## tetragonal TiPt5Sb (space group P4/mmm)
DFT-r2SCAN results
unscreened Drude plasma energy: 3.29 eV
ħω of the lowest plasmon: 21.86 eV
spectral extent of optical hyperbolicity: 0.00 eV

## glassy Co45Fe29B26
DFT-r2SCAN results
remark: a learned potential made the glass
Young's modulus E: 175.084 GPa

## orthorhombic ZnTa2O6 (space group Pbcn), point defect W_{Ta}, Wyck. 4c, x/a = 0, y/b = 0.44, z/c = 0.25
r2SCAN with HSE06 band edges results
donor level (+/0) above E_v: 3.75 eV
donor level (+/0) below E_c: 0.90 eV

## cubic CuMnFe4O8 (space group F-43m)
r2SCAN+U results
Cu 3d-band center vs. E_F (occupied states): -2.21 eV
Mn 3d-band center vs. E_F (occupied states): -2.25 eV
Fe 3d-band center vs. E_F (occupied states): -6.25 eV

## (Bi2O3)0.491(Ga2O3)0.194(Ta2O5)0.167(PbO)0.148 glass
DFT-r2SCAN results
remark: a learned potential made the glass
ε(0): 25.240

## orthorhombic YOF (space group Pnma), point defect V_{F}, optimal growth conditions for forming the defect
r2SCAN with HSE06 band edges results
remark: further charges may be stable
formation energy (E_F = E_g/2): -0.36 eV

## orthorhombic perovskite PbZrO3 (space group Pbam), point defect Fe_{Zr}, optimal growth conditions for forming the defect
r2SCAN with HSE06 band edges results
remark: further charges may be stable
formation energy (E_F = E_g/2): 0.02 eV

## tetragonal Ba2Pt4Zn3Ga (space group P-4m2)
DFT-r2SCAN results
Ga NQCC (absolute value): 0.168 MHz
position of the highest-frequency peak in the gallium NQR spectrum: 0.084 MHz

## rhombohedral Ba3LaIrO6 (space group R-3c)
DFT-r2SCAN results
electric field gradient V_zz at Ir: 5.46 ×10²¹ V/m²
EFG asymmetry parameter η at the Ir site: 0.00
Ir NQCC (absolute value): 108 MHz
position of the highest-frequency peak in the iridium NQR spectrum: 53.8 MHz

## triclinic Ba3(VO)2(PO4)4 (space group P-1), point defect Si_{V}, reservoirs: phases into which the host would decompose
r2SCAN with HSE06 band edges results
formation energy (E_F = E_g/2): 2.00 eV

## orthorhombic YCr2S4 (space group Imma)
DFT-r2SCAN results
antiferromagnetic transition temperature: 47 K
mean-field transition temperature T_MF: 106 K

## orthorhombic CaPtCd2 (space group Pnma)
DFT-r2SCAN results
electric field gradient V_zz at Pt: 19.3 ×10²¹ V/m²
EFG asymmetry parameter η at the Pt site: 0.26